DFT results

Formula; Space group; Case; Theory; Result
ordered AlP0.125As0.875; R3, No. 146; neutral V_Al (site 2 of 4), 64-atom simulation cell, with respect to the elemental phases; GGA-PBEsol; formation energy 2.69 eV
Cs2NaScH6(110) slab; Fm-3m, No. 225; 9.4 Å thick layer; WC; surface energy 0.33 J m⁻²
Zr2CuSi4(001) slab; Cmcm, No. 63; 3.7 Å thick layer; GGA-PBEsol; calculated bandgap 0.00 eV
CaZrP2; -; (11-20) film, about 9 Å thick (on the ordered crystal's own axes); optB88-vdW; calculated bandgap 0.00 eV
MnFe4B2P; Fmmm, No. 69; -; PBEsol+DMFT; "long-time d-shell moment in the paramagnet (maximum over sites) 1.506 μ_B; maximum equal-time d-shell moment 2.347 μ_B"
ordered CdSe0.25Te0.75; Pm, No. 6; neutral V_Cd (site 6 of 8), 32-atom simulation cell; GGA-PBEsol; "calculated maximum gap around the Fermi energy 0.526 eV; calculated highest occupied to lowest unoccupied eigenvalue gap 0.000 eV"
Sn2Ge3S2Se3(010) slab; Cm, No. 8; 7.9 Å thick layer; HSE; electron affinity χ 3.69 eV
BaAuZn2Si; I4mm, No. 107; Al_Zn, 1/10 substitution; r2SCAN+SOC; density of electronic states g(E) within roughly 0.4 eV on either side of the Fermi level 0.358 states/eV per atom